Calculated properties

formula; symmetry; system; functional; remark; result
wurtzite AlN; P63mc; Ca on Al's site, charge +1, spin 1, about Cs symmetry, nucleus: N with 3 Al at 1.91 to 1.94 Å and 1 Ca at 2.23 Å, with the most spin, mean of 2 alike; r2SCAN on HSE06 geometries; in a test radical the isotropic part was over 25% off the all-electron value; "isotropic ¹⁴N hyperfine coupling a 20.5 MHz; axial ¹⁴N hyperfine coupling b (A∥ = a + 2b) 16.6 MHz"
wurtzite GaN; P63mc; Mn on Ga's site next to interstitial F, charge 0, spin 3/2, about Cs symmetry, nucleus: N with 3 Ga at 1.93 to 2.05 Å and 1 Mn at 1.97 Å, 1.97 Å from the atom with the most spin, mean of 2 alike; DD-PBE0 on HSE06 geometries; -; "isotropic ¹⁴N hyperfine coupling a -1.51 MHz; axial ¹⁴N hyperfine coupling b (A∥ = a + 2b) -2.59 MHz; quadrupole coupling eQVzz/h of ¹⁴N 1.88 MHz; net spin on the atom (in its Voronoi cell) -0.114 electrons"